{"formula": "CaCu3Ge4O12", "sg": "Im-3", "xc": "r²SCAN", "bulk modulus [GPa]": 235}
{"formula": "rhombohedral SnPu3Na3S8", "sg": "R-3m, No. 166", "xc": "r²SCAN", "formation energy [eV per atom]": -1.64}